First-principles data

r2SCAN+rVV10 gives Si₃Te₂Se [P3̄m1] a bulk modulus K of 59 GPa.
r2SCAN+rVV10 predicts that the (101̄3) facet of GeSb₄Se₇ [P3̄m1] has a γ_surf of 0.35 J/m^2.
DFT-r2SCAN gives the (213̄1) facet of La₃RhO₆ [R3̄] (remark: may be polar) a γ_surf of 1.01 J/m^2.
r2SCAN+rVV10 gives La3CdO [Imma] a volume of 25.9 Å³/atom.
DFT-r2SCAN predicts that CeRh4B4 [P42/nmc] has a formation energy of -0.60 eV/atom.
DFT-r2SCAN gives the (001) facet of K₂MnO₄ [Pnma] a γ_surf of 0.27 J/m^2.
DFT-r2SCAN predicts that the (012) facet of NbNiGe [Pnma] (spin-unpolarized) has a γ_surf of 2.20 J/m^2.
r2SCAN+rVV10 predicts that MnIn₃Al₈Sb₁₂ [P1] has a bulk modulus K of 53 GPa.
DFT-r2SCAN gives Vac_{Zn} (q = 0) in HgZn₃Te₄ [Pmn2₁] (Zn-rich conditions) a formation energy of 2.23 eV.
DFT-r2SCAN gives the (310) facet of FeCo₄Al [C2/m] an energy of oxygen adsorption with the regularized-restored SCAN (r²SCAN) functional of -0.907 eV.
DFT-r2SCAN gives Na₄BaTi₂Si₁₀B₂O₃₀ [P1̄] a net magnetization of 0.00 μ_B/atom.
DFT-r2SCAN gives FeCo₃Ni₃ [R3m] a formation energy of 0.01 eV/atom.